1. cubic gallium(III) antimonide [F-43m], in compression along [110], other stresses relaxed: HSE06 on r²SCAN geometries (remark: on a coarse k-mesh that may miss the band edges) band gap (at r2SCAN's highest stress) 0.00 eV
2. cubic carborundum [F-43m], in tension along [211], other stresses relaxed: r²SCAN (remark: on a k-mesh that may miss the band edges) calculated band gap (at 12.5% tensile strain) 1.01 eV, calculated band gap (at 15% tensile strain) 0.98 eV, calculated band gap (at 17.5% tensile strain) 1.04 eV, calculated band gap (at 18.8% tensile strain) 1.04 eV, calculated band gap (at 20% tensile strain) 1.00 eV
3. cubic scandium(III) nitride [Fm-3m], (110) cleavage, cut between atomic planes 1.59 Å apart, with Sc and N outermost on both sides: r²SCAN (remark: on a k-mesh that may miss the band edges) calculated band gap (at a rigid opening of 1.4 Å) 0.15 eV, calculated band gap (at a rigid opening of 1.9 Å) 0.09 eV, calculated band gap (at a rigid opening of 2.6 Å) 0.06 eV, calculated band gap (at a rigid opening of 3.6 Å) 0.04 eV
4. cubic triniobium aluminide [Pm-3n], freestanding nanowire (growth direction [100], diameter 0.42 nm), 4 atoms per repeat, as AlNb3: RPBE on rescaled r²SCAN geometries calculated band gap 0.40 eV [expt.: undoped Nb3Al (Pm-3n): band gap = 0 eV (a metal, no gap)]
5. cubic aluminium arsenide [F-43m], under a constant hydrostatic pressure of 8 GPa, in shear on (111) along [11-2], other stresses relaxed, stress and strain counted from the hydrostatic state: r²SCAN (remark: on a k-mesh that may miss the band edges) calculated band gap (at 0% shear strain) 1.66 eV, calculated band gap (at 1.4% shear strain) 1.57 eV, calculated band gap (at 3.5% shear strain) 1.44 eV, calculated band gap (at 7% shear strain) 1.22 eV, calculated band gap (at 10.5% shear strain) 1.00 eV, calculated band gap (at 14% shear strain) 0.79 eV
6. hexagonal gallium mononitride [P6_3mc], cleavage fracture along a (10-10) sheet of H_i defects, wurtzite structure, 12.09 H per nm² or 2 per primitive cell of the plane, neutral cell, cut between atomic planes 1.84 Å apart, with Ga and N outermost on both sides: r²SCAN (remark: the guests' form in the crystal is probably only metastable; on a k-mesh that may miss the band edges) calculated band gap (at a rigid opening of 2.2 Å) 0.00 eV
7. tetragonal barium metatitanate [P4mm], tetragonal perovskite structure, in shear on (011) along [100], other stresses relaxed: HSE06 on r²SCAN geometries (remark: in r2SCAN the structure is unstable, or nearly so, even before it's strained; on a coarse k-mesh that may miss the band edges) band gap (at r2SCAN's highest stress) 4.48 eV
8. cubic elemental silicon [Fd-3m], (111) cleavage with Ge replacing Si atoms at the fracture plane, 3.9 Ge per nm² or 1 per 2 primitive cells of the plane, neutral cell, cut between atomic planes 2.36 Å apart: r²SCAN (remark: on a k-mesh that may miss the band edges) calculated band gap (at a rigid opening of 2.2 Å) 0.34 eV
9. AlN [P63mc], cleavage on the (0001) plane, wurtzite structure, cut between atomic planes 1.90 Å apart, with Al outermost on one side and N on the other: r²SCAN (remark: on a k-mesh that may miss the band edges) calculated band gap (at a rigid opening of 1.4 Å) 0.43 eV, calculated band gap (at a rigid opening of 1.9 Å) 0.00 eV, calculated band gap (at a rigid opening of 2.6 Å) 0.00 eV, calculated band gap (at a rigid opening of 3.6 Å) 0.00 eV